Task: estimate the optB88-vdW result for CoPdGe (P4/nmm).
Answer: electronic density of states near the Fermi level (within about 0.2 eV) 1.004 states/eV per atom, spin polarization near E_F -52.20 % and maximum local spin moment 0.434 μB